First-principles data

[HSE06+D3] AsSCl (P2₁/m): mean distance from the Cl site to its 3 nearest neighbours = 2.812 Å
[r²SCAN+D3(BJ)] Zn₃CdAt₈ (P3̄m1): energy of formation = -0.7 eV/atom
[WC] sodium nickel dioxide (NaNiO₂) (P2₁/c): energy of formation = -1.3 eV/atom
[hybrid DFT (HSE06)] BaSr3AsSe2I (Pm): highest zone-centre vibration of the computed cell = 157.7 cm⁻¹, energy of mixing from Ba4AsSe2I and Sr4AsSe2I in the P2/m structure = 7.271 meV/atom
[DFT (PBEsol)] CsNaCd₂Sb₂ (P3̄m1) (remark: without LO-TO splitting): top optical phonon = 176 cm-1
[DFT (PBEsol)] LaHfTaO₆ (P4₂nm): mean electron mass = 2.03 m_e
[DFT (PBEsol)] Sn₂Pb₃GeTe₆ (P1): transverse speed of sound in a polycrystal = 1.865 km/s, elastic Debye temperature = 194.8 K
[DFT (PBEsol)] K2NiF4-type Ba2RuO4 (I4/mmm): lowest optical phonon at the zone centre (negative if imaginary) = 96.25 cm⁻¹